## ThPa3O8 in R-3m, No. 166
r2SCAN results
absorption cross section per unit volume of a small sphere in water from 400 to 700 nm: 6.8 μm²/μm³
absorption cross section per unit volume of a small sphere in water from 700 to 1350 nm: 18 μm²/μm³

## Ag14InBi in P4/mmm
r2SCAN results
absorption cross section per unit volume of a small sphere in water from 400 to 700 nm: 23 μm²/μm³
absorption cross section per unit volume of a small sphere in water from 700 to 1350 nm: 2.2 μm²/μm³

## Mg3Rh4Si in R-3m, No. 166
r2SCAN results
absorption cross section per unit volume of a small sphere in water from 400 to 700 nm: 21 μm²/μm³
absorption cross section per unit volume of a small sphere in water from 700 to 1350 nm: 6.9 μm²/μm³

## WRh5Ir4 in P1, No. 1
r2SCAN results
absorption cross section per unit volume of a small sphere in water from 400 to 700 nm: 7.1 μm²/μm³
absorption cross section per unit volume of a small sphere in water from 700 to 1350 nm: 1.9 μm²/μm³